First-principles data

Crystal, Symmetry, System, Theory, Remark, M_tot per cell [Bohr magnetons], Largest atomic spin magnetic moment [Bohr magnetons]
FeTa2O6, C2/m, "neutral missing O atom (next to 1 Ta), 36-atom supercell", MS-PBEl, doubtful, 14, 3.593
SiS2, P2_1/c, "Bi at the Si position, 1 out of 12", rVV10, -, 1, 0.187
B3 BeS, -, "Sn at the S position, 1 out of 16", optB88-vdW, -, 1.997, 0.813
geikielite (MgTiO3), -, "Ir at the Mg position, 1 out of 8", rSCAN, -, 1, 0.230